Ge₂OF₄ in Cc, neutral H at an interstitial site, 28-atom cell / LDA / net spin magnetic moment per cell 1 Bohr magnetons / maximum local spin moment 0.681 Bohr magnetons
TaNiGa in F-43m, neutral Ga vacancy, 24-atom cell / BEEF-vdW / net spin magnetic moment per cell 1.031 Bohr magnetons / maximum local spin moment 0.129 Bohr magnetons
1T-HfS₂, Hf-site Zn, 1 in 9 / r2SCAN+D3(BJ) (remark: doubtful: the moment doesn't fit the electron count, so bands are partly filled on this k-mesh) / net spin magnetic moment per cell 0.889 Bohr magnetons / maximum local spin moment 0.115 Bohr magnetons
VP2O7 in P1, neutral V-on-P antisite, 40-atom cell / GGA-PBEsol (remark: doubtful: it relaxed to a cell whose proportions differ from the given one's by over 8%) / net spin magnetic moment per cell 4 Bohr magnetons / maximum local spin moment 0.721 Bohr magnetons
Mg5ZnO6 in R32, P substituting for O (site 1 of 3), 1 in 24 / r²SCAN / net spin magnetic moment per cell 1 Bohr magnetons / maximum local spin moment 0.423 Bohr magnetons
Al₂AgLiSe₄ in I-4, Al-site Sn (site 2 of 2), 1 in 8 / BEEF-vdW (remark: doubtful: the moment doesn't fit the electron count, so bands are partly filled on this k-mesh) / net spin magnetic moment per cell 0.777 Bohr magnetons / maximum local spin moment 0.126 Bohr magnetons
AlN, Al-site Na, 1 in 24 / LDA / net spin magnetic moment per cell 2 Bohr magnetons / maximum local spin moment 0.310 Bohr magnetons
LiAgGa2Se4 in I-4, neutral Se-on-Ag antisite, 32-atom cell / r²SCAN / net spin magnetic moment per cell 1 Bohr magnetons / maximum local spin moment 0.415 Bohr magnetons
Al₄Ga₃InN₈ in P3m1, Al-site Zn (site 4 of 4), 1 in 12 / DD-r2SCANH (remark: doubtful) / net spin magnetic moment per cell 0.111 Bohr magnetons / maximum local spin moment 0.022 Bohr magnetons
Ni₂CaP₂O₈ in R-3, neutral O-site vacancy (3-fold site), 52-atom cell / LDA / net spin magnetic moment per cell 0.000 Bohr magnetons / maximum local spin moment 1.536 Bohr magnetons
Be₂STe in I-42d, S-site As, 1 in 8 / SCAN (remark: doubtful) / net spin magnetic moment per cell 0.333 Bohr magnetons / maximum local spin moment 0.090 Bohr magnetons
Fe₄ZnMnO₈ in F-43m, neutral Mn-on-Fe antisite, 28-atom cell / HSE12s / net spin magnetic moment per cell 21 Bohr magnetons / maximum local spin moment 4.142 Bohr magnetons
Ba2FeTaO6 in P4/mmm, N substituting for O (next to 2 Ta), 1 in 24 / HSE12s (remark: not the ground state; doubtful) / net spin magnetic moment per cell 19 Bohr magnetons
LiRbTe in P4/nmm, Rb-site Ba, 1 in 16 / AM05 (remark: doubtful: the moment doesn't fit the electron count, so bands are partly filled on this k-mesh) / net spin magnetic moment per cell 0.748 Bohr magnetons / maximum local spin moment 0.057 Bohr magnetons
NbAgCs₂Se₄ in C2/c, Se-site I, 1 in 16 / optB88-vdW / net spin magnetic moment per cell 1 Bohr magnetons / maximum local spin moment 0.729 Bohr magnetons
K2MgSnTe4 in I-42m, neutral K vacancy, 32-atom cell / LDA (remark: doubtful) / net spin magnetic moment per cell 0.001 Bohr magnetons / maximum local spin moment 0.000 Bohr magnetons
Ba₆S₅Te in C2/m, Te-site P, 1 in 4 / r2SCAN+D3(BJ)-ATM / net spin magnetic moment per cell 1 Bohr magnetons / maximum local spin moment 0.714 Bohr magnetons
PdMnO₄ in P2₁/c, neutral O-site vacancy (next to 2 Mn and 1 Pd), 36-atom cell / r²SCAN / net spin magnetic moment per cell 0.000 Bohr magnetons / maximum local spin moment 2.973 Bohr magnetons
CaF₂ in Fm-3m, F-site O, 12.5% O / r²SCAN / net spin magnetic moment per cell 1 Bohr magnetons / maximum local spin moment 0.863 Bohr magnetons
K2AgAs in Cmcm, Mn substituting for Ag, 25% Mn / GGA-PBEsol / net spin magnetic moment per cell 4 Bohr magnetons / maximum local spin moment 3.685 Bohr magnetons
CuSrNaF₆ in P312, neutral F-site vacancy, 27-atom cell / r2SCAN+rVV10 / net spin magnetic moment per cell 5 Bohr magnetons / maximum local spin moment 1.240 Bohr magnetons
Ca3SbBr3 in Pm-3m, Si substituting for Sb, 1 in 4 / r²SCAN (remark: doubtful: the moment doesn't fit the electron count, so bands are partly filled on this k-mesh) / net spin magnetic moment per cell 0.778 Bohr magnetons / maximum local spin moment 0.316 Bohr magnetons
VCa₃N₃ in Cmcm, vanadium-site Pb, 1 in 4 / LDA / net spin magnetic moment per cell 0.942 Bohr magnetons / maximum local spin moment 0.562 Bohr magnetons
PbK₂O₂ in P-1, O-site F (site 1 of 4), 1 in 16 / r2SCAN+rVV10 / net spin magnetic moment per cell 1 Bohr magnetons